HSE06 gives a substitutional Cu impurity at the Au site (CuAu) in In2Au2Sn (P-3m1, #164) (1 in 12) (remark: doubtful: it includes the strain energy of another functional's geometry) a substitution energy E_sub of 0.56 eV.